| Formula | Space group | Functional | Result |
|---|---|---|---|
| monoclinic nickel(II) tungstate | C2/m | r²SCAN+U | average volume of nickel atoms by Bader partitioning 8.7 Å^3; average volume of tungsten atoms by Bader partitioning 9.4 Å^3; average volume of oxygen atoms by Bader partitioning 13.6 Å^3 |
| polar orthorhombic zirconium dioxide | - | r²SCAN | average volume of zirconium atoms by Bader partitioning 9.9 Å^3; average volume of oxygen atoms by Bader partitioning 12.1 Å^3 |
| tetragonal MgSc<sub>3</sub>S<sub>4</sub> | I4/mmm | r²SCAN | average volume of magnesium atoms by Bader partitioning 5.5 Å^3; average volume of scandium atoms by Bader partitioning 10.8 Å^3; average volume of sulfur atoms by Bader partitioning 25.9 Å^3 |
| tetragonal La<sub>6</sub>PdCu | I4/mmm | r²SCAN | average volume of lanthanum atoms by Bader partitioning 32.2 Å^3; average volume of palladium atoms by Bader partitioning 30.6 Å^3; average volume of copper atoms by Bader partitioning 26.0 Å^3 |